Calculated properties

[GGA-PBEsol] Ru2Al3 [I4/mmm], Li substituting for Ru, 5.56% Li: N(E) within ~0.4 eV of E_F = 0.316 states/eV per atom
[r²SCAN] Y2ZrZn3 [P-3m1, #164], neutral yttrium vacancy, 36-atom host supercell: N(E) within ~0.4 eV of E_F = 0.882 states/eV per atom
[DFT-LDA] AlB2-type VB2: N(E) within ~0.4 eV of E_F = 0.399 states/eV per atom
[BEEF-vdW] La2PdAu3Ge4 [P4mm, #99], gold-site silver (5-fold site), 1 out of 12: N(E) within ~0.4 eV of E_F = 0.414 states/eV per atom
[HSE] LaAuIn5 [P4/mmm, #123], indium-site cadmium (12-fold site), 1 out of 20: N(E) within ~0.4 eV of E_F = 0.362 states/eV per atom
[OFR2] RhPb2 [I4/mcm, #140]: N(E) within ~0.4 eV of E_F = 0.580 states/eV per atom
[HSE] Ba6PtAs2 [P-1, #2], platinum-site cobalt, 1 out of 4: N(E) within ~0.4 eV of E_F = 0.519 states/eV per atom
[GGA-PBEsol] PtNi6Ge [P-6m2, #187], neutral nitrogen interstitial, 24-atom host supercell: N(E) within ~0.4 eV of E_F = 1.310 states/eV per atom, total spin moment m_s of the cell = 0.000 μ_B, largest on-site spin moment = 0.000 μ_B
[GGA-PBEsol] Cu2GeS3 [Cm, #8] (remark: doubtful: it relaxed to a cell whose proportions differ from the given one's by over 8%): N(E) within ~0.4 eV of E_F = 0.138 states/eV per atom
[r²SCAN] Mg4Ag3Ga [P4/mmm, #123]: N(E) within ~0.4 eV of E_F = 0.283 states/eV per atom
[r²SCAN] Ge3SiC4 [Pm, #6], silicon-site tin, 1 out of 4: N(E) within ~0.4 eV of E_F = 0.233 states/eV per atom
[r²SCAN+SOC] Ti3Ta2Al2C3 [R-3m], neutral Ti vacancy (3-fold site), 40-atom cell: N(E) within ~0.4 eV of E_F = 0.385 states/eV per atom
[HSE12s] HfTa3Si2 [Fmm2]: N(E) within ~0.4 eV of E_F = 0.452 states/eV per atom
[HSE] D022 NbPd3 [I4/mmm, #139], palladium-site scandium (site 1 of 2), 1 out of 27: N(E) within ~0.4 eV of E_F = 0.422 states/eV per atom
[HSE] TaWS3Te, Bi substituting for Te in a sheet, 1 in 6: N(E) within ~0.4 eV of E_F = 0.330 states/eV per atom
[r²SCAN] TaRh2Zn [I4/mmm, #139], zinc-site copper, 1 out of 8: N(E) within ~0.4 eV of E_F = 0.302 states/eV per atom
[GGA-PBEsol] La4Ti2Zn2BiAs3O4 [Fmm2, #42]: N(E) within ~0.4 eV of E_F = 0.532 states/eV per atom, E_mix (ref. La2TiZnAs2O2 and La2TiZnBi2O2, both P-4m2) = 8.754 meV per atom
[r²SCAN+SOC] In [I4/mmm, #139], substitutional gallium, 1 out of 32: N(E) within ~0.4 eV of E_F = 0.395 states/eV per atom
[BEEF-vdW] Rh7Sn [Fm-3m, #225], tin-site indium, 1 out of 4: N(E) within ~0.4 eV of E_F = 1.138 states/eV per atom
[BEEF-vdW] Cu3Au-type TiIr3, iridium-site copper, 1 out of 24: N(E) within ~0.4 eV of E_F = 0.722 states/eV per atom
[v2-sregTM] Y3AgIn5 [P31m, #157], neutral indium vacancy (12-fold site), 27-atom host supercell: N(E) within ~0.4 eV of E_F = 0.447 states/eV per atom
[r²SCAN] FeIr3 [P4/mmm], Ca substituting for Fe, 1 in 8: N(E) within ~0.4 eV of E_F = 0.904 states/eV per atom, electron spin polarization in an energy window around E_F = 4.19 %, total spin moment m_s of the cell = 3.724 μ_B, largest on-site spin moment = 3.254 μ_B
[GGA-PBEsol] delafossite PdCoO2, cobalt-site beryllium, 1 out of 7: N(E) within ~0.4 eV of E_F = 0.523 states/eV per atom
[r²SCAN+rVV10] rock salt ScSe [Fm-3m, #225]: N(E) within ~0.4 eV of E_F = 0.633 states/eV per atom
[r²SCAN] Zr2MoSi2 [P4/mbm], neutral Si vacancy, 30-atom cell: N(E) within ~0.4 eV of E_F = 0.443 states/eV per atom
[vdW-DF3-opt1] Zr4Ti7VMo4 [C2/m, #12], distant dopant pair (remark: doubtful: the cells may differ in a second way, such as a distortion that only some of them made, so their differences needn't come from the stated change): N(E) within ~0.4 eV of E_F = 1.368 states/eV per atom
[HISS] Ta2Mo3 [I4/mmm], V substituting for Mo (14-fold site), 1 in 15: N(E) within ~0.4 eV of E_F = 0.549 states/eV per atom
[rVV10] Ti2Mo2S5Te3 [P3m1]: N(E) within ~0.4 eV of E_F = 0.512 states/eV per atom
[r²SCAN] Ag12InSn3 [P4/mmm, #123]: N(E) within ~0.4 eV of E_F = 0.312 states/eV per atom
[r²SCAN] Sc4NS [C2/m, #12], sulfur-site carbon, 1 out of 6: N(E) within ~0.4 eV of E_F = 0.628 states/eV per atom
[GGA-PBEsol] Hf5Fe2Au [I4/mcm, #140]: N(E) within ~0.4 eV of E_F = 0.901 states/eV per atom
[optB86b-vdW] Pd7Te [Fm-3m, #225], neutral tellurium vacancy, 32-atom host supercell: N(E) within ~0.4 eV of E_F = 1.325 states/eV per atom